First-principles data

gas-phase dissociative ionization e⁻ + SiH3(vinyl) → SiH2(vinyl)⁺ + H + 2 e⁻ | ωB97M-V//ωB97X-D3(BJ) (remark: not checked against measurements) | thermodynamic threshold energy at 0 K: 10.88 eV
capture of a free electron by vapor-phase HfO(OH)₂ with dissociation to HfO(OH)⁻ + OH | CCSD(T)//ωB97X-D3(BJ) (remark: not checked against measurements) | thermodynamic threshold energy at 0 K: 3.43 eV
the gas-phase dissociative electron attachment e⁻ + Si(O)MeF → Si(O)Me⁻ + F | CCSD(T)//ωB97X-D3(BJ) (remark: not checked against measurements) | thermodynamic threshold energy at 0 K: 4.50 eV
Cl⁻ formation from gas-phase SeCl by electron attachment with loss of atomic Se | CCSD(T)//ωB97X-D3(BJ) (remark: not checked against measurements) | thermodynamic threshold energy at 0 K: -0.92 eV
gas-phase dissociative electron attachment e⁻ + Zn(SMe)2 → Zn(SMe)⁻ + SMe | r²SCAN-D4//ωB97X-D3(BJ) (remark: not checked against measurements) | thermodynamic threshold energy at 0 K: 1.65 eV
gas-phase dissociative ionization e⁻ + GeMe3F → GeMe3 + F⁺ + 2 e⁻ | CCSD(T)//ωB97X-D3(BJ) (remark: not checked against measurements) | thermodynamic threshold energy at 0 K: 23.16 eV
electron-induced dipolar dissociation of gaseous FCO into F⁻ and CO⁺ | ωB97M-V//ωB97X-D3(BJ) (remark: not checked against measurements) | thermodynamic threshold energy at 0 K: 12.35 eV
gas-phase DEA channel SiH(CH=CH2) + e⁻ → C₂H₃⁻ + SiH | r²SCAN-D4//ωB97X-D3(BJ) (remark: not checked against measurements) | thermodynamic threshold energy at 0 K: 2.92 eV
gas-phase dissociative ionization e⁻ + SiCpCl → SiCp⁺ + Cl + 2 e⁻ | B2GP-PLYP-D3(BJ)//ωB97X-D3(BJ) (remark: not checked against measurements) | thermodynamic threshold energy at 0 K: 9.44 eV
gas-phase dissociative electron attachment e⁻ + Htfac → tfac + H⁻, parent molecule: trifluoroacetylacetone (enol), tfac: the neutral radical of the trifluoroacetylacetonato ligand | B2GP-PLYP-D3(BJ)//ωB97X-D3(BJ) (remark: not checked against measurements) | thermodynamic threshold energy at 0 K: 3.59 eV
gas-phase ion-pair formation e⁻ + AlMe(AsH3) → Al(AsH3)⁺ + CH3⁻ + e⁻ | r²SCAN-D4//ωB97X-D3(BJ) (remark: not checked against measurements) | thermodynamic threshold energy at 0 K: 8.36 eV
the gas-phase dissociative ionization e⁻ + Sb(CF3)Cl2 → SbCl2 + CF3⁺ + 2 e⁻ | B2GP-PLYP-D3(BJ)//ωB97X-D3(BJ) (remark: not checked against measurements) | thermodynamic threshold energy at 0 K: 11.27 eV
C₄F₁₀(g) + e⁻ → C₂F₅⁻(g) + C₂F₅(g), parent molecule: decafluorobutane | B2GP-PLYP-D3(BJ)//ωB97X-D3(BJ) (remark: not checked against measurements) | thermodynamic threshold energy at 0 K: 1.79 eV
gas-phase ion-pair formation e⁻ + IrMe(CO)4 → IrMe(CO)3⁻ + CO⁺ + e⁻ | PBE0-D3(BJ)//ωB97X-D3(BJ) (remark: not checked against measurements) | thermodynamic threshold energy at 0 K: 13.65 eV
gas-phase dissociative electron attachment e⁻ + VCl3(OEt) → VCl3 + OEt⁻ | B2GP-PLYP-D3(BJ)//ωB97X-D3(BJ) (remark: not checked against measurements) | thermodynamic threshold energy at 0 K: 2.05 eV
dissociative (e,2e) ionization of gas-phase CrO₂(NH₂)₂ to NH₂⁺ and neutral CrO₂(NH₂) | ωB97M-V//ωB97X-D3(BJ) (remark: not checked against measurements; unsure, as CCSD(T) disagrees; the double hybrid and the other functionals disagree; a structure keeps a stray imaginary mode) | thermodynamic threshold energy at 0 K: 13.59 eV
the gas-phase dissociative ionization e⁻ + ReI3 → ReI2 + I⁺ + 2 e⁻ | ωB97M-V//ωB97X-D3(BJ) (remark: not checked against measurements; includes a large, rough spin-orbit shift) | thermodynamic threshold energy at 0 K: 12.33 eV
electron-attachment-induced cleavage of vapor-phase MoH₂Cl₂ into neutral MoHCl₂ and the atomic hydrogen anion | ωB97M-V//ωB97X-D3(BJ) (remark: not checked against measurements) | thermodynamic threshold energy at 0 K: 1.71 eV
the gas-phase dissociative electron attachment e⁻ + GaH2(NEtMe) → GaH(NEtMe)⁻ + H | B2GP-PLYP-D3(BJ)//ωB97X-D3(BJ) (remark: not checked against measurements) | thermodynamic threshold energy at 0 K: 2.16 eV
electron-induced dipolar dissociation of gaseous CaF₂ into F⁻ and CaF⁺ | PBE0-D3(BJ)//ωB97X-D3(BJ) (remark: not checked against measurements) | thermodynamic threshold energy at 0 K: 8.44 eV
the gas-phase dissociative ionization e⁻ + Ir(EtCp)(cod) → Ir(EtCp) + cod⁺ + 2 e⁻, cod: 1,5-cyclooctadiene | PBE0-D3(BJ)//ωB97X-D3(BJ) (remark: not checked against measurements) | thermodynamic threshold energy at 0 K: 13.68 eV
ScCl + Cl⁺ + 2e⁻ channel in the electron ionization of gas-phase ScCl₂ | r²SCAN-D4//ωB97X-D3(BJ) (remark: not checked against measurements; a ground state's spin is unsure) | thermodynamic threshold energy at 0 K: 18.10 eV
gas-phase dissociative ionization e⁻ + ZrCpCl2 → ZrCpCl⁺ + Cl + 2 e⁻ | r²SCAN-D4//ωB97X-D3(BJ) (remark: not checked against measurements) | thermodynamic threshold energy at 0 K: 11.53 eV
dissociative electron attachment to gas-phase Fe(CO)₂(NO) forming NO⁻ and Fe(CO)₂ | B2GP-PLYP-D3(BJ)//ωB97X-D3(BJ) (remark: not checked against measurements; the double hybrid and the other functionals disagree; spin-contaminated) | thermodynamic threshold energy at 0 K: 0.96 eV